At the r2SCAN meta-GGA level, orthorhombic Ga5MnNi6 (Cmmm, #65) shows a mean Bader charge (Mn) of 0.69 e, a mean Bader charge (Ni) of -0.37 e and a mean Bader charge (Ga) of 0.31 e. At the r2SCAN meta-GGA level, cubic AsPdS (P2_13, #198) shows a mean Bader charge (Pd) of 0.15 e, a mean Bader charge (As) of 0.43 e and a mean Bader charge (S) of -0.58 e. At the r2SCAN+rVV10 level, Ba5P3H (P63/mcm) shows a mean Bader charge (Ba) of 1.28 e, a mean Bader charge (P) of -1.87 e and a mean Bader charge (H) of -0.75 e. At the r2SCAN meta-GGA level, hexagonal Hg2Th (P6_3/mmc, #194) shows a mean Bader charge (Th) of 1.74 e and a mean Bader charge (Hg) of -0.87 e.